With DFT-r2SCAN, we obtain for V_O near the GeO2/Ge(001) interface (distance to interface 2 = 4.9 Å, in a-GeO2, Ge coordination number 2) (remark: one site in one model; not converged with the cell's size; the same calculation in HSE06 missed its lab check) an effective correlation energy U_eff at charge state +1 of -0.03 eV and an effective correlation energy U_eff at charge state 0 of 1.18 eV.
Calculations on nitrogen incorporated in place of oxygen in an amorphous In-Ga-O network (In-to-Ga ratio of 1 to 5) (at the oxygen site whose three bonds to gallium measured 1.80, 1.85 and 1.95 Å before defect formation) with DD-PBE0 (remark: a learned potential made the glass; not checked against measurements, and a related check on crystals missed; a single hole may be bound too weakly; one site in one model) yield a correlation energy U of 1.20 eV.
With TASK, we obtain for an interstitial H atom near the interface of a Si4O5N2 layer on Si(001) (0.1 Å into Si from interface 1, 1 N bond(s) at q = +1, 1 Si bond(s) at q = -1) (remark: one site in one model; the same calculation in HSE06 missed its lab check) an effective correlation energy U_eff at charge state 0 of -0.48 eV.
With DFT-r2SCAN, we obtain for interstitial O near the interface of amorphous SiO2 on amorphous InGaZnO4 (6.2 Å into the amorphous InGaZnO4 from interface 2, bonded to 1 In + 1 O + 1 Zn at charge +2, bonded to 2 Ga + 1 In + 1 Zn at charge -2) (remark: one site in one model; includes a wider rearrangement of the stack; the defect moves or rebonds away from this site; not converged with the cell's size; its depth differs with its charge; the same calculation in HSE06 missed its lab check) an effective correlation energy U_eff at charge state -1 of -0.58 eV.